Calculated properties

Task: estimate the r2SCAN+rVV10 result for ZnEt2 adsorbed on GaN(10-10), with one F on each top Ga and one H on each top N (1.01 intact molecules per nm²).
Answer: minimum Zn-F distance between adsorbate Zn and surface F 2.47 angstrom and largest change in d(Zn–C) from the free to the adsorbed molecule 0.021 angstrom

Q: What does DFT-r2SCAN give for Al on Ge's site next to N on O's site in alpha-quartz GeO2 in P3121 (in its lowest form at each charge) (remark: the pair may not be bound; the supercell may bias an open shell's anisotropy; not checked against measurements)?
A: The lowest eigenvalue of the elastic dipole tensor in charge state -1, with the Fermi level at the VBM (positive for lattice expansion) is -0.7 eV, the elastic dipole tensor, middle principal component, q = -1, EF at VBM, positive if the defect expands the lattice is 0.3 eV and the highest principal component of the elastic dipole tensor, P_max (charge state -1, Fermi level at the valence band maximum, positive for expansion of the host) is 2.9 eV.

Q: What does r2SCAN on r2SCAN+rVV10 geometries give for a surface Hf atom (bonded to 6 O, and to Br of the adsorbate; 1.6 Å below the adsorbate-free surface's top heavy atom; one of 3 alike) beside reacted SiBr4 (split into Br3Si (on Hf and O) and Br (on Hf)) on OH-terminated m-HfO2(-111) (terminal OH: 2.3 nm⁻², bridging OH: 2.3 nm⁻²) (surface coverage 0.76 nm⁻²) (remark: other products may be lower)?
A: The ground-state Bader charge of Hf is 2.62 e, the Bader charge on Hf in the core-hole state, including the charge of the hole is 2.74 e and the highest minus lowest initial-state Hf 4f7/2 core-level shift (CLS) among like atoms is 0.21 eV.

Task: estimate the r2SCAN ΔSCF on r2SCAN+rVV10 geometries result for a Ti atom (in Cl3Ti; bonded to 3 Cl, and to P of the surface) of the adsorbed product of the step TiCl4 → TiCl3* + Cl* on bare InP(110) (coverage 0.68 per nm²) (remark: its lab check passed, but had no case like this; its calibration, in a metal, may not carry over; the product may have lower forms; less sure, as electrons probably drifted into a level that the hole pulls down; less sure for a transition metal in a compound).
Answer: EB(Ti 2p3/2) (adsorbate-free surface E_vac = 0, calibrated to one experimental line) 461.39 eV